- amorphous Ga2O3, Ga atom (bonded to 6 O at 1.95 to 2.09 Å), defect-free, quenched sample 8: DFT-r2SCAN (remark: such values missed their lab check; a learned potential made the glass) quadrupole interaction constant C_Q of the ⁷¹Ga nucleus -7.2 MHz, quadrupolar asymmetry parameter η_Q 0.87
- amorphous Ga-Zn mixed oxide with a molar Ga-to-Zn ratio of 5:1, Ga atom (bonded to 4 O; 3.30 Å from the defect) at an O vacancy (charge +2; the missing O was bonded to 3 Ga; nearest metals Ga at 1.8 Å, Ga at 2.4 Å, Ga at 2.6 Å, Ga at 2.9 Å and Ga at 3.3 Å): LAK on r2SCAN geometries (remark: such values missed their lab check; a learned potential made the glass; includes a lasting rearrangement of the glass) quadrupole interaction constant C_Q of the ⁷¹Ga nucleus 18.6 MHz
- amorphous Ga-Zn mixed oxide with a molar Ga-to-Zn ratio of 1:1, Ga atom (bonded to 4 O; 2.37 Å from the defect) at interstitial H (charge -1; as H on metal; nearest metals Zn at 1.6 Å, Ga at 2.1 Å, Ga at 2.4 Å, Zn at 3.0 Å and Zn at 3.1 Å): DFT-r2SCAN (remark: such values missed their lab check; a learned potential made the glass; usually not the lowest form at this charge) quadrupole interaction constant C_Q of the ⁷¹Ga nucleus -17.9 MHz, quadrupolar asymmetry parameter η_Q 0.84
- amorphous Ga-Zn mixed oxide with a molar Ga-to-Zn ratio of 2:1, Ga atom (bonded to 4 O; 3.31 Å from the defect) at an O vacancy (charge 0; the missing O was bonded to 2 Ga and 1 Zn; nearest metals Ga at 1.5 Å, Ga at 1.6 Å, Zn at 3.3 Å, Ga at 3.3 Å and Ga at 3.5 Å): LAK on r2SCAN geometries (remark: such values missed their lab check; a learned potential made the glass) quadrupole interaction constant C_Q of the ⁷¹Ga nucleus -13.1 MHz
- amorphous InGaZnO_x (In/Ga/Zn molar ratio 1/4/1), Ga atom (bonded to 5 O at 1.87 to 1.98 Å), quenched structure 4, no defects: HSE06 on r2SCAN geometries (remark: such values missed their lab check; a learned potential made the glass) quadrupole interaction constant C_Q of the ⁷¹Ga nucleus 9.8 MHz
- amorphous In-Ga mixed oxide with a molar In-to-Ga ratio of 1:5, Ga atom (bonded to 5 O; 2.41 Å from the defect) at an O vacancy (charge 0; the missing O was bonded to 4 Ga; nearest metals Ga at 1.5 Å, Ga at 2.0 Å, Ga at 2.3 Å, Ga at 2.4 Å and Ga at 3.3 Å): HSE06 on r2SCAN geometries (remark: such values missed their lab check; a learned potential made the glass) quadrupole interaction constant C_Q of the ⁷¹Ga nucleus -14.0 MHz
- amorphous InGaZnO_x (In/Ga/Zn molar ratio 2/3/1), Ga atom (bonded to 4 O; 3.41 Å from the defect) at interstitial H (charge -1; as H on metal; nearest metals In at 1.9 Å, In at 1.9 Å, In at 2.8 Å, Ga at 3.0 Å and Ga at 3.1 Å): LAK on r2SCAN geometries (remark: such values missed their lab check; a learned potential made the glass; usually not the lowest form at this charge; includes a lasting rearrangement of the glass) quadrupole interaction constant C_Q of the ⁷¹Ga nucleus -18.2 MHz